oxidative addition reaction RhCl3 + SiH4 → RhH(SiH3)Cl3 in the gas phase by ωB97X-D3(BJ) (remark: a ground state's spin is unsure) → transition-state entropy at 298 K and 1 bar (relative to the separated reactants, singlet path, step 1 of 2) -144.5 J/(mol K), zero-point contribution to the transition-state enthalpy (relative to the separated reactants, singlet path, step 1 of 2) 9.4 kJ/mol
gas-phase protolysis Ru(EtCp)(dmpd) + HI → Ru(EtCp)I + Hdmpd, Hdmpd: 2,4-dimethyl-1,3-pentadiene, dmpd: 2,4-dimethylpentadienyl by ωB97X-D3(BJ) → transition-state entropy at 298 K and 1 bar (relative to the separated reactants, singlet path, step 1 of 2) -157.3 J/(mol K), zero-point contribution to the transition-state enthalpy (relative to the separated reactants, singlet path, step 1 of 2) 2.5 kJ/mol
gas-phase ligand-exchange reaction IrF6 + BH3 → IrHF5 + BH2F by ωB97X-D3(BJ) → transition-state entropy at 298 K and 1 bar (relative to the separated reactants, quartet path, step 2 of 2) -115.9 J/(mol K), zero-point contribution to the transition-state enthalpy (relative to the separated reactants, quartet path, step 2 of 2) -2.9 kJ/mol
the gas-phase ligand exchange Ir(acac)(CO)2 + AlH3 → IrH(CO)2 + AlH2(acac), acac: acetylacetonate by ωB97X-D3(BJ) → transition-state entropy at 298 K and 1 bar (relative to the separated reactants, singlet path, step 1 of 2) -162.3 J/(mol K), zero-point contribution to the transition-state enthalpy (relative to the separated reactants, singlet path, step 1 of 2) 8.8 kJ/mol
the gas-phase ligand exchange Pt(MeCp)(CH3)3 + AlH3 → PtH(CH3)3 + AlH2(MeCp) by ωB97X-D3(BJ) → transition-state entropy at 298 K and 1 bar (relative to the separated reactants, singlet path, step 1 of 2) -168.3 J/(mol K), zero-point contribution to the transition-state enthalpy (relative to the separated reactants, singlet path, step 1 of 2) 9.3 kJ/mol
the gas-phase ligand exchange TiBr4 + BCl3 → TiBr3Cl + BBrCl2 by ωB97X-D3(BJ) → transition-state entropy at 298 K and 1 bar (relative to the separated reactants, singlet path, step 1 of 2) -157.7 J/(mol K), zero-point contribution to the transition-state enthalpy (relative to the separated reactants, singlet path, step 1 of 2) 0.3 kJ/mol
gas-phase silyl group transfer between WO2Cl2 and Si2H6 producing WO2(SiH3)Cl and SiH3Cl by ωB97X-D3(BJ) → transition-state entropy at 298 K and 1 bar (relative to the separated reactants, singlet path) -164.6 J/(mol K), zero-point contribution to the transition-state enthalpy (relative to the separated reactants, singlet path) 7.4 kJ/mol